First-principles data

PBE+D3(BJ) gives monoclinic Li<sub>3</sub>PS<sub>3</sub>Se (Cm) a Li<sub>3</sub>PS<sub>4</sub>–Li<sub>3</sub>PSe<sub>4</sub> mixing energy (I-42m endmembers as reference) of 2.016 meV per atom.